First-principles data

According to transition-state theory on HSE06-D3(BJ)//r2SCAN+rVV10, the reaction MoO2Cl2 → MoO2Cl* + Cl* at a full inhibitor layer of (dimethylamino)trimethylsilane (bound by SiMe3(NMe2) + H* → SiC3H9* + C2H7N; 2.5 per nm²) on amorphous HfO2 with 6.7 OH/nm² (at a gas pressure of 10 Pa, in a 1.19 nm² simulation cell) (remark: not checked against measurements; in the adsorbed product the ligand only bridges to the surface; one patch of a glass that a learned potential made; the product can fall back, so it assumes a further step that takes 1 s; with estimated vibrations) has a log10(net TOF / s⁻¹) at 250 °C, without competing reactions of -7.3, a log10(net TOF / s⁻¹) at 400 °C, without competing reactions of -8.6 and a log10(net TOF / s⁻¹) at 550 °C, without competing reactions of -9.5.